At the MS-PBEl level, the (001) W2Cr surface in Cmcm, No. 63 (6.5 Å thick film) (remark: doubtful: it includes the strain energy of another functional's geometry) shows a surface formation energy of 3.51 J m-2.